DFT results

zirconium carbide (#225), in tension along [100], other stresses relaxed; RPBE (remark: past the first instability in r2SCAN); true tensile stress at 10% strain: 23.2 GPa; true tensile stress at 12.5% strain: 25.4 GPa; true tensile stress at 15% strain: 26.8 GPa; true tensile stress at 17.5% strain: 27.5 GPa; true tensile stress at 20% strain: 27.7 GPa; true tensile stress at 22.5% strain: 27.4 GPa
ruthenium (#194), periodically ordered alloy containing 1 Ga_Ru per 16 Ru lattice sites, neutral Ru15Ga cell of symmetry P-6m2, in tension along [0001], other stresses relaxed; DFT-r2SCAN (remark: run without spin, though a magnetic state lies lower at the highest stress); true tensile stress at 1% strain: 4.79 GPa; true tensile stress at 2.5% strain: 11.5 GPa; true tensile stress at 5% strain: 21.1 GPa; true tensile stress at 7.5% strain: 28.3 GPa; true tensile stress at 10% strain: 31.9 GPa; true tensile stress at 12.5% strain: 31.9 GPa
tungsten (#229), periodically ordered alloy containing 1 Li_W per 16 W lattice sites, neutral W15Li cell of symmetry Pm-3m, in tension along [100], other stresses relaxed; RPBE; true tensile stress at 1% strain: 3.27 GPa; true tensile stress at 2.5% strain: 7.79 GPa; true tensile stress at 5% strain: 14.2 GPa; true tensile stress at 7.5% strain: 19.2 GPa; true tensile stress at 10% strain: 22.2 GPa; true tensile stress at 12.5% strain: 23.8 GPa
cobalt (#225), in tension along [111], other stresses relaxed; RPBE; true tensile stress at 1% strain: 3.20 GPa; true tensile stress at 2.5% strain: 7.67 GPa; true tensile stress at 5% strain: 14.0 GPa; true tensile stress at 7.5% strain: 19.3 GPa; true tensile stress at 10% strain: 23.8 GPa
titanium aluminide (#123), L10 structure, in uniaxial strain normal to (001), lateral lattice held; RPBE (remark: past the first instability in r2SCAN); true tensile stress at 6% strain: 8.83 GPa; true tensile stress at 9% strain: 12.4 GPa; true tensile stress at 12% strain: 15.3 GPa; true tensile stress at 15% strain: 17.7 GPa; true tensile stress at 18% strain: 19.8 GPa; true tensile stress at 21% strain: 21.6 GPa
platinum (#225), in tension along [100], other stresses relaxed; RPBE (remark: sensitive to the electronic smearing; past the first instability in r2SCAN); true tensile stress at 7.5% strain: 9.14 GPa; true tensile stress at 10% strain: 12.1 GPa; true tensile stress at 12.5% strain: 15.3 GPa; true tensile stress at 15% strain: 18.3 GPa; true tensile stress at 17.5% strain: 20.8 GPa; true tensile stress at 20% strain: 22.6 GPa
copper (#225), in uniaxial strain normal to (100), lateral lattice held; DFT-r2SCAN (remark: past the first instability in r2SCAN); true tensile stress at 15% strain: 20.4 GPa
iridium monosilicide (#62), MnP-type structure, axes b < a < c, in tension along [010], other stresses relaxed; RPBE; true tensile stress at 1% strain: 0.57 GPa; true tensile stress at 2.5% strain: 1.13 GPa; true tensile stress at 5% strain: 2.11 GPa; true tensile stress at 7.5% strain: 3.64 GPa; true tensile stress at 10% strain: 5.65 GPa; true tensile stress at 12.5% strain: 7.80 GPa
platinum dialuminide (#225), fluorite-type structure, in uniaxial strain normal to (100), lateral lattice held; DFT-r2SCAN; true tensile stress at 18% strain: 22.2 GPa; true tensile stress at 21% strain: 24.5 GPa; true tensile stress at 24% strain: 26.3 GPa
GaN (F-43m), in tension along [100], other stresses relaxed; DFT-PBEsol; true tensile stress at 15% strain: 32.6 GPa; true tensile stress at 17.5% strain: 38.6 GPa; true tensile stress at 20% strain: 44.4 GPa; true tensile stress at 22.5% strain: 49.8 GPa; true tensile stress at 25% strain: 54.7 GPa; true tensile stress at 27.5% strain: 59.0 GPa
Rh2Si (#62), Co2Si-type structure, axes b < a < c, in tension along [001], other stresses relaxed; DFT-PBEsol; true tensile stress at 1% strain: 1.96 GPa; true tensile stress at 2.5% strain: 4.64 GPa; true tensile stress at 5% strain: 8.35 GPa; true tensile stress at 7.5% strain: 10.8 GPa; true tensile stress at 10% strain: 11.9 GPa; true tensile stress at 12.5% strain: 12.3 GPa
zirconium diboride (#191), AlB2-type structure, in tension along [0001], other stresses relaxed; RPBE; true tensile stress at 15% strain: 39.1 GPa; true tensile stress at 17.5% strain: 42.6 GPa; true tensile stress at 20% strain: 45.6 GPa; true tensile stress at 22.5% strain: 48.0 GPa; true tensile stress at 25% strain: 49.7 GPa; true tensile stress at 27.5% strain: 50.7 GPa
tantalum carbide (#225), in tension along [110], other stresses relaxed; RPBE; true tensile stress at 1% strain: 4.77 GPa; true tensile stress at 2.5% strain: 11.5 GPa; true tensile stress at 5% strain: 21.1 GPa; true tensile stress at 7.5% strain: 29.4 GPa
ruthenium monosilicide (#221), in tension along [221], other stresses relaxed; RPBE; true tensile stress at 1% strain: 1.90 GPa; true tensile stress at 2.5% strain: 4.75 GPa; true tensile stress at 5% strain: 9.06 GPa
aluminum arsenide (#216), under a constant hydrostatic pressure of 8 GPa, in tension along [111], other stresses relaxed, stress and strain counted from the hydrostatic state; DFT-r2SCAN; true tensile stress at 1% strain: 1.57 GPa; true tensile stress at 2.5% strain: 3.93 GPa; true tensile stress at 5% strain: 7.81 GPa; true tensile stress at 7.5% strain: 11.6 GPa; true tensile stress at 10% strain: 15.2 GPa; true tensile stress at 12.5% strain: 18.4 GPa
molybdenum (#229), periodically ordered alloy containing 1 Ni_Mo per 16 Mo lattice sites, neutral Mo15Ni cell of symmetry Pm-3m, in tension along [100], other stresses relaxed; RPBE; true tensile stress at 11.9% strain: 21.8 GPa; true tensile stress at 12.5% strain: 21.7 GPa; true tensile stress at 13.1% strain: 21.4 GPa; true tensile stress at 13.8% strain: 20.9 GPa; true tensile stress at 15% strain: 19.7 GPa
niobium (#229), in tension along [111], other stresses relaxed; DFT-r2SCAN; true tensile stress at 10% strain: 6.21 GPa; true tensile stress at 12.5% strain: 9.32 GPa; true tensile stress at 15% strain: 12.6 GPa; true tensile stress at 17.5% strain: 15.5 GPa; true tensile stress at 20% strain: 18.3 GPa; true tensile stress at 22.5% strain: 20.9 GPa
palladium silicide (#189), Fe2P-type structure, in tension along [0001], other stresses relaxed; RPBE (remark: past the first instability in r2SCAN); true tensile stress at 12.5% strain: 8.92 GPa; true tensile stress at 15% strain: 10.8 GPa; true tensile stress at 17.5% strain: 12.7 GPa; true tensile stress at 20% strain: 14.5 GPa; true tensile stress at 22.5% strain: 16.0 GPa; true tensile stress at 25% strain: 17.2 GPa
nickel monosilicide (#62), MnP-type structure, axes b < a < c, in uniaxial strain normal to (001), lateral lattice held; RPBE (remark: not well converged with the k-mesh, so an early peak may not be real); true tensile stress at 1.2% strain: 2.56 GPa; true tensile stress at 3% strain: 6.12 GPa; true tensile stress at 6% strain: 11.0 GPa; true tensile stress at 9% strain: 14.8 GPa
titanium diboride (#191), AlB2-type structure, in tension along [10-10], other stresses relaxed; RPBE; true tensile stress at 15% strain: 50.6 GPa; true tensile stress at 16.2% strain: 50.2 GPa; true tensile stress at 17.5% strain: 49.0 GPa
germanium (#227), periodically ordered alloy containing 1 P_Ge per 16 Ge lattice sites, neutral Ge15P cell of symmetry R3m, in tension along [111], other stresses relaxed; DFT-r2SCAN; true tensile stress at 15% strain: 12.0 GPa; true tensile stress at 17.5% strain: 12.4 GPa; true tensile stress at 20% strain: 12.1 GPa
dimolybdenum carbide (#60), ζ-Fe2N-type structure, axes a < c < b, in tension along [010], other stresses relaxed; DFT-PBEsol (remark: past the first instability in r2SCAN); true tensile stress at 27.5% strain: 36.5 GPa; true tensile stress at 30% strain: 36.5 GPa; true tensile stress at 32.5% strain: 37.0 GPa; true tensile stress at 35% strain: 37.9 GPa; true tensile stress at 37.5% strain: 38.4 GPa; true tensile stress at 40% strain: 38.3 GPa
indium phosphide (#216), periodically ordered alloy containing 1 Si_In per 8 In lattice sites, neutral In7SiP8 cell of symmetry F-43m, in tension along [111], other stresses relaxed; DFT-r2SCAN; true tensile stress at 15% strain: 11.1 GPa; true tensile stress at 15.6% strain: 11.2 GPa; true tensile stress at 16.2% strain: 11.3 GPa; true tensile stress at 17.5% strain: 11.5 GPa; true tensile stress at 20% strain: 11.4 GPa; true tensile stress at 22.5% strain: 9.91 GPa
AlSb (F-43m), in tension along [110], other stresses relaxed; DFT-r2SCAN; true tensile stress at 1% strain: 0.86 GPa; true tensile stress at 2.5% strain: 2.03 GPa; true tensile stress at 5% strain: 3.84 GPa; true tensile stress at 7.5% strain: 5.43 GPa; true tensile stress at 10% strain: 6.81 GPa; true tensile stress at 12.5% strain: 8.00 GPa
nickel trialuminide (#62), cementite-type structure, axes c < a < b, in tension along [010], other stresses relaxed; RPBE; true tensile stress at 1% strain: 1.35 GPa; true tensile stress at 2.5% strain: 3.56 GPa; true tensile stress at 5% strain: 6.49 GPa; true tensile stress at 7.5% strain: 8.21 GPa; true tensile stress at 10% strain: 10.3 GPa
indium nitride (#186), wurtzite structure, in tension along [0001], other stresses relaxed; RPBE; true tensile stress at 1% strain: 1.65 GPa; true tensile stress at 2.5% strain: 4.17 GPa; true tensile stress at 5% strain: 8.34 GPa; true tensile stress at 7.5% strain: 12.2 GPa; true tensile stress at 10% strain: 15.5 GPa; true tensile stress at 12.5% strain: 17.8 GPa
niobium nitride (#225), under a constant hydrostatic pressure of 8 GPa, in tension along [100], other stresses relaxed, stress and strain counted from the hydrostatic state; DFT-PBEsol (remark: in r2SCAN the structure is unstable, or nearly so, even before it's strained); true tensile stress at 15% strain: 37.5 GPa; true tensile stress at 17.5% strain: 36.9 GPa
CuZn (#221), in tension along [111], other stresses relaxed; DFT-r2SCAN (remark: past the first instability in r2SCAN); true tensile stress at 20% strain: 15.9 GPa
silicon carbide (#216), under a constant hydrostatic pressure of 8 GPa, in tension along [100], other stresses relaxed, stress and strain counted from the hydrostatic state; DFT-r2SCAN; true tensile stress at 30% strain: 107.0 GPa; true tensile stress at 32.5% strain: 110.2 GPa; true tensile stress at 35% strain: 111.2 GPa; true tensile stress at 37.5% strain: 109.6 GPa; true tensile stress at 40% strain: 106.0 GPa
platinum silicide (#62), MnP-type structure, axes b < a < c, in tension along [010], other stresses relaxed; DFT-r2SCAN (remark: in r2SCAN the structure is unstable, or nearly so, even before it's strained); true tensile stress at 15% strain: 19.4 GPa; true tensile stress at 16.2% strain: 19.1 GPa; true tensile stress at 17.5% strain: 17.3 GPa
titanium dioxide (#141), anatase structure, in tension along [100], other stresses relaxed; RPBE (remark: past the first instability in r2SCAN); true tensile stress at 5% strain: 8.09 GPa; true tensile stress at 7.5% strain: 11.3 GPa; true tensile stress at 10% strain: 13.8 GPa; true tensile stress at 12.5% strain: 15.7 GPa; true tensile stress at 15% strain: 17.0 GPa; true tensile stress at 17.5% strain: 17.6 GPa
zinc oxide (#186), wurtzite structure, in uniaxial strain normal to (10-10), lateral lattice held; DFT-PBEsol; true tensile stress at 1.2% strain: 2.35 GPa; true tensile stress at 3% strain: 5.93 GPa; true tensile stress at 6% strain: 11.5 GPa; true tensile stress at 9% strain: 16.6 GPa; true tensile stress at 12% strain: 21.0 GPa; true tensile stress at 15% strain: 24.1 GPa